Simulation summary

We ran r²SCAN on yttrium-site barium (Ba<sub>Y</sub>) in tetragonal YGaAl<sub>6</sub>N<sub>8</sub> (P-42m) (1 in 4) and found that its M<sub>tot</sub> per cell is 1 μ_B and its largest local spin magnetic moment μ<sub>spin</sub> is 0.157 μ_B.